First-principles data

Formula & Space group & Case & Functional & Average outward movement of the atoms coordinating the defect site [angstrom] & Largest displacement of a host atom [angstrom] \\
\hline
TiFeCuAl & F-43m & neutral Cu-on-Ti antisite, supercell of 32 atoms & r²SCAN & -0.054 & 0.058 \\